Calculated properties

formula & case & method & remark & result \\
\hline
amorphous InGa3Zn2O8 with an amorphous HfO2 overlayer & Hf atom (bonded to 6 O at 2.01 to 2.31 Å and 2 F at 2.24 to 2.52 Å; bonded to the added F; 0.2 Å into the amorphous HfO2 from the interface) at an O vacancy with added 2 F (charge 0; 1.4 Å into the amorphous HfO2 from the interface) in a stack & r2SCAN ΔSCF on HSE06 geometries & atoms' shifts narrowly missed their lab check; one small model of the interface; includes a wider rearrangement of the stack; the frozen core made Hf's shifts 21% too large in test molecules & EB − ⟨EB⟩ for Hf 4f (average taken inside the amorphous HfO2 without the defect) -0.16 eV \\
amorphous SiO2 with an amorphous Hf0.5Zr0.5O2 overlayer & Hf atom (bonded to 6 O at 1.98 to 2.17 Å; 4.1 Å from the defect's centre; 3.3 Å into the amorphous Hf0.5Zr0.5O2 from the interface) at interstitial H (charge +2; spin moment 1 μB; 5.0 Å into the amorphous Hf0.5Zr0.5O2 from the interface) in a stack & HSE06 ΔSCF & atoms' shifts narrowly missed their lab check; one small model of the interface; the mean of any spin-split line; the frozen core made Hf's shifts 21% too large in test molecules & EB − ⟨EB⟩ for Hf 4f (average taken inside the amorphous Hf0.5Zr0.5O2 without the defect) 0.02 eV \\
monoclinic HfO2(001) slab supported on non-crystalline SiO2 & Hf atom (bonded to 7 O at 2.02 to 2.31 Å; 6.5 Å from the defect's centre; 4.1 Å into the monoclinic HfO2 from the interface) at interstitial H (charge +1; 0.2 Å into the monoclinic HfO2 from the interface) in a stack & r2SCAN ΔSCF on HSE06 geometries & atoms' shifts narrowly missed their lab check; one small model of the interface; the frozen core made Hf's shifts 21% too large in test molecules & Hf 4f core-level shift relative to the same atom in the defect-free structure 0.19 eV \\
HfO2 on Si(110) with an interfacial SiO2 layer & Hf atom (bonded to 6 O at 1.97 to 2.53 Å; 1.9 Å from the defect's centre; 1.1 Å into the amorphous HfO2 from the SiO2/HfO2 interface nearest the channel's upper face) at an O vacancy (charge 0; 0.9 Å into the amorphous HfO2 from the SiO2/HfO2 interface nearest the channel's upper face) in a stack & PBEsol ΔSCF on HSE06 geometries & atoms' shifts narrowly missed their lab check; one small model of the interface; a final state kept from drawing electrons into an empty level; the frozen core made Hf's shifts 21% too large in test molecules & EB − ⟨EB⟩ for Hf 4f (average taken inside the amorphous HfO2 without the defect) -0.38 eV; initial-state component of the Hf 4f binding-energy shift, referenced to the average peak position inside the pristine a-HfO2 -0.09 eV; Hf 4f binding energy shift arising from final-state effects, relative to the average line inside the amorphous HfO2 in the absence of the defect -0.29 eV \\
monoclinic HfO2 & carbon–barium complex (C_O–Ba_Hf), charge +2, on the O site with 3 Hf at 2.04 to 2.14 Å, atom: Hf with 6 O at 2.06 to 2.22 Å and 1 C at 2.39 Å, 2.3 Å from the defect & r2SCAN ΔSCF & such values missed their lab check, which had only other elements; the frozen core may make Hf's shifts 10 to 20% too large & Hf 4f XPS chemical shift relative to the defect-free host 0.42 eV; initial-state contribution to the Hf 4f core-level shift relative to the perfect crystal 0.49 eV; final-state relaxation contribution to the Hf 4f BE shift from the perfect-lattice value -0.07 eV \\